monoclinic K3PrDy2O6 (space group C2/m)
functional: r²SCAN
m* of holes at 3° from the a-axis: 2.2 m₀
b-axis hole effective mass: 2.5 m₀
hole eff. mass (3° from ab-plane normal): 8.5 m₀